Calculated properties

Compound & Symmetry & System & Theory & Longitudinal modulus used as AMSET input [GPa] \\
\hline
cinnabar-type mercuric selenide & P3_221, trigonal & temperature: 600, carriers: electrons, doping: 19 & strained cells' stresses (r²SCAN+rVV10) & 44 \\
BiGaSe3 & P2_1/m, monoclinic & - & strained cells' stresses (r²SCAN+rVV10) & 36 \\
cinnabar (mercuric sulfide) & P3_221, trigonal & - & strained cells' stresses (r²SCAN+rVV10) & 44 \\
RaTa8O14 & Pbam & temperature: 600, bands: hse06, carriers: holes, doping: 19 & strained cells' stresses (r²SCAN) & 372 \\
CdZn2Te3 & Cc, monoclinic & - & strained cells' stresses (r²SCAN+rVV10) & 76 \\
ordered Mg0.5Hg0.5Te & I-42d, tetragonal & temperature: 600, bands: hse06, carriers: holes, doping: 19 & strained cells' stresses (r²SCAN+rVV10) & 58 \\
BiCdO3 & R3 & - & strained cells' stresses (r²SCAN) & 167 \\
SbAs3Te6 & P2_1/m, monoclinic & - & strained cells' stresses (r²SCAN+rVV10) & 36 \\
ordered Cd0.2Zn0.8Te & P3m1, trigonal & - & strained cells' stresses (r²SCAN+rVV10) & 78 \\
SrSbO2Cl & Cmcm, orthorhombic & - & strained cells' stresses (r²SCAN+rVV10) & 101 \\
Ag2ZnGeTe4 & I-4, tetragonal & temperature: 600, bands: hse06, carriers: holes, doping: 19 & strained cells' stresses (r²SCAN) & 68 \\
ZnInAsTe & R3m & - & strained cells' stresses (r²SCAN) & 88 \\
K2ThS3 & C2/m, monoclinic & temperature: 600, carriers: electrons, doping: 19 & strained cells' stresses (r²SCAN+rVV10) & 67 \\
Sc3InS6 & R3, rhombohedral & - & strained cells' stresses (r²SCAN) & 132 \\
ordered Mg0.2Zn0.8S & P3m1, trigonal & - & strained cells' stresses (r²SCAN+rVV10) & 116 \\
Al2GeS & I-42d, tetragonal & - & strained cells' stresses (r²SCAN) & 120 \\